Calculated properties

| Crystal | Case | Theory | Remark | Electron barrier (interface that the polarization points away from) [eV] | Electron barrier (interface that the polarization points toward) [eV] | Hole barrier (interface that the polarization points away from) [eV] | Hole barrier (interface that the polarization points toward) [eV] |
|---|---|---|---|---|---|---|---|
| wurtzite-phase Zn$_{0.67}$Mg$_{0.33}$O (0001) layer between two grounded Rh-terminated RhAl (001) contacts | 8 cation layers, cation-ordered alloy with the minority species in zigzag chains, CsCl-structured RhAl strained into lattice match with the film, sharp-interface monodomain model | LDA on r2SCAN+rVV10 geometries | the same calculation in HSE06 missed its lab check; the electrode is strained by up to 5.8%; a band edge may be pinned at the Fermi level | 0.00 | 0.27 | 1.66 | 1.39 |
| RuAl/Hf$_{0.5}$Zr$_{0.5}$O$_2$/RuAl capacitor (polar Pca2_1 (001) film, (110) electrodes, short-circuited) | 8 cation planes thick, ordered alloy, CsCl-type RuAl strained to fit the film, abrupt single-domain model, polarization counted from cubic fluorite, with 1 O removed for each outermost cation at its top interface, polarized away from the top interface | r2SCAN+rVV10 | the same calculation in HSE06 missed its lab check | 1.50 | 1.77 | 3.13 | 2.87 |
| a shorted capacitor of wurtzite Al0.86B0.14N (0001) between WSi2(110) electrodes | 8 cation planes thick, ordered alloy with zigzag chains of the rarer cation, tetragonal WSi2 strained to fit the film, single domain | PBEsol on r2SCAN+rVV10 geometries | the same calculation in HSE06 missed its lab check; an interface reacted | 2.57 | 2.12 | 1.81 | 2.27 |
| shorted PbZr$_{0.5}$Ti$_{0.5}$O$_3$-based FeCAP (P4mm phase, (001) orientation) with Rh(001) electrodes | 16 cation planes thick, ending in (Zr,Ti)O2 below and PbO above, ordered alloy, fcc Rh strained to fit the film, single domain, polarized toward the top interface | RPBE on r2SCAN+rVV10 geometries | the same calculation in HSE06 missed its lab check; the electrode is strained by up to 6.0% | 1.30 | 1.05 | 1.19 | 1.44 |